Computed values

## Li$_2$Ba$_2$AsBi [P$\bar{6}$m2]
HSE06 hybrid DFT results
mass density: 5.260 g/cm^3
average nearest-neighbour interatomic distance: 3.019 Å
a-axis length: 4.805 Å
unit-cell parameter c: 9.039 Å
mean distance d$_{avg}$ of the 3 nearest atoms from the As site: 2.774 Å

## CaZr$_2$Pt$_3$ intermetallic [P4/mmm]
DFT (PBEsol) results
V/N: 20 Å3/atom

## barium copper tin germanide BaCu$_2$SnGe [I4mm], +2.4% biaxial strain parallel to (001)
DFT (PBEsol) results
N(E) within ~0.2 eV of E$_F$: 0.440 states/eV per atom
strain energy per atom: 8.719 meV per atom
average in-plane stress (tensile positive): 2.635 GPa

## Na3AuTe2 [I4132]
HSE06 hybrid DFT results
calculated electronic band gap: 3.0 eV

## silver copper gallium telluride AgCu$_2$GaTe$_4$ [Amm2]
PET-OMat-S (machine-learned potential) results
V/N: 28 Å3/atom

## CdAg$_3$KC$_6$N$_6$ [P312]
MACE-MPA-0 (machine-learned potential) results
remark: doubtful: it relaxed to a cell whose proportions differ from the given one's by over 8%
G$_H$: 6.83 GPa
isotropic Young's modulus in the Voigt–Reuss–Hill (VRH) scheme: 18.86 GPa
C$_{11}$: 25.25 GPa
C$_{12}$: 15.87 GPa
C$_{13}$: 36.66 GPa
C$_{33}$: 104.0 GPa

## NbIrCuAl intermetallic [F$\bar{4}$3m]
DFT (PBEsol) results
V/N: 14 Å3/atom

## WPt$_5$ intermetallic [P4/mmm], in the CrPt$_5$ lattice
DFT (PBEsol) results
remark: doubtful: the average over energy may be far from the value at the Fermi level itself, and can even change the other way
N(E) within ~0.2 eV of E$_F$: 1.114 states/eV per atom

## TaPt$_3$ intermetallic [I4/mmm]
AM05 results
remark: doubtful: it includes the strain energy of another functional's geometry
ΔH$_f$: -0.7 eV per atom

## LuAlC [Cmcm], on the lattice of YAlC
HISS results
N(E) within ~0.2 eV of E$_F$: 0.078 states/eV per atom

## cesium magnesium germanide Cs$_2$MgGe [Cmcm]
MS2 results
remark: doubtful: it includes the strain energy of another functional's geometry
ΔH$_f$: -0.1 eV per atom

## nickel palladium germanide Ni$_2$Pd$_4$Ge$_3$ [Amm2], -1% biaxial strain parallel to (001)
r2SCAN meta-GGA results
V/N: 14 Å3/atom

## rubidium indium bismuth hydride RbInBiH [R3m]
r2SCAN meta-GGA results
bulk modulus B$_0$: 21 GPa

## lead manganese tungsten oxide PbMnWO$_6$ [P312]
DSH results
calculated electronic band gap: 2.0 eV

## ordered Sc$_{0.5}$In$_{0.5}$N [P3m1], -1.2% uniaxial deformation along [0001]
WC results
calculated smallest direct gap: 0.969 eV

## ZnNa$_2$SiTe$_4$ [I$\bar{4}$]
vdW-DF-C09 results
remark: doubtful: it relaxed to a cell whose proportions differ from the given one's by over 8%
ΔH$_f$: -0.4 eV per atom

## Al$_2$MgGeO$_6$ [R3]
r2SCAN meta-GGA results
a-axis length: 4.863 Å
unit-cell parameter c: 13.22 Å
mass density: 4.545 g/cm^3
average nearest-neighbour interatomic distance: 1.874 Å

## ordered K$_{0.2}$Na$_{0.8}$Br [Immm]
r2SCAN meta-GGA results
ΔH$_f$: -1.9 eV per atom

## hexagonal triuranium octoxide
BEEF-vdW results
remark: doubtful: it includes the strain energy of another functional's geometry
ΔH$_f$: -3.3 eV per atom
measured: U3O8 (α, orthorhombic, Amm2): formation enthalpy -853.5 kcal/mol

## lanthanum aluminum titanium oxide LaAlTiO$_5$ [C2/c]
MACE-MPA-0 (machine-learned potential) results
V/N: 13 Å3/atom

## C$_5$H$_{11}$NO$_2$ [P2$_1$/c], at a pressure of 6 GPa
rVV10 results
minimum optical phonon frequency ω$_{min}$ at the Γ point (imaginary modes negative): 39.11 cm^-1

## Ni$_3$Fe intermetallic [Pmmn], ε$_{biax}$ = -3% in the (001) plane, all other strains zero
GAM results
N(E) within ~0.2 eV of E$_F$: 0.786 states/eV per atom
spin polarization P close to the Fermi level: -63.59 %
largest single-site spin moment (m$_{max}$): 2.874 μ_B
measured: unstrained Ni3Fe (Cu3Au type, Pm-3m): ordered moment 2.99 μB (for Fe, ordered state)

## double perovskite YBa$_2$SbO$_6$, sheared by +4.5% between the [110] and [001] axes
mBJ results
m$_h$* (harmonic average over directions): 1.780 m₀

## calcium iron iridium germanide CaFeIrGe$_2$ [I$\bar{4}$m2], ε$_{biax}$ = +1.5% in the (100) plane, all other strains zero
r2SCAN meta-GGA results
N(E) within ~0.2 eV of E$_F$: 0.523 states/eV per atom
spin polarization P close to the Fermi level: -9.15 %
largest single-site spin moment (m$_{max}$): 2.866 μ_B
strain energy per atom: 5.607 meV per atom
average in-plane stress (tensile positive): 3.331 GPa